{"compound": "beta-Si3N4", "space_group": "P63/m", "system": "interstitial Ti, charge +1, spin 3/2, about S6 symmetry, nucleus: N with 3 Si at 1.71 to 1.73 Å, 4.46 Å from the atom with the most spin, mean of 6 alike", "method": "DD-PBE0 on HSE06 geometries", "isotropic ¹⁴N hyperfine coupling a [MHz]": 0.49, "axial ¹⁴N hyperfine coupling b (A∥ = a + 2b) [MHz]": 0.10, "quadrupole coupling eQVzz/h of ¹⁴N [MHz]": -2.39, "net spin on the atom (in its Voronoi cell) [electrons]": 0.002}